HSE06+D3(BJ) predicts that monoclinic PtSSe [#12] (+2.4% biaxial strain in the (100) plane) has a calculated band gap of 0.78 eV.
HSE06 gives tetragonal Cs2KMoBrF5 [#107] (-3% biaxial strain in the (001) plane) a (001) out-of-plane strain of 7.748 %.
LDA gives tetragonal calcium disulphide [#140] a formation energy from the elements of -1.59 eV/atom.
r2SCAN gives monoclinic K3NaN4Br2 [#8] (on the lattice of K3NaN4Cl2) a frequency of the lowest Γ-point optical mode (negative values denote imaginary frequencies) of 60.36 1/cm.
HSE06 predicts that orthorhombic ScCdGaAl [#47] has a density of states N(E) averaged over approximately E_F ± 0.2 eV of 0.254 states/eV per atom, a Fermi-surface average of v_F of 9.418 10⁵ m/s, a Hill shear modulus of 55.54 GPa, an E_VRH of 135.2 GPa, a VRH Poisson's ratio of 0.217 and a longitudinal acoustic velocity (polycrystalline average) of 5.204 km s⁻¹.
PBEsol predicts that cubic TiCoBi [#216] has an electron band mass of 2.04 m0.
TASK predicts that rhombohedral Mg3Zn4O7 [#160] (+2% biaxial strain in the (0001) plane) has a calculated smallest direct gap of 2.659 eV.
HSE12 gives MoSi2-type Au2Al [#139] a frequency of the lowest Γ-point optical mode (negative values denote imaginary frequencies) of 88.53 1/cm.